CaAg2Ga3 [P6/mmm]
functional: WC
electronic DOS in a window of about ±0.2 eV centered on the Fermi energy: 0.271 states/eV per atom

orthorhombic VRuNiAu [#47], same cell size and shape as VRuPtAu
functional: DFT-r2SCAN
remark: doubtful
electronic DOS in a window of about ±0.2 eV centered on the Fermi energy: 0.900 states/eV per atom
avg. Fermi velocity v_F: 2.451 10⁵ m/s
electron spin polarization in an energy window around E_F: 83.09 %
highest spin moment of any atom: 1.864 Bohr magnetons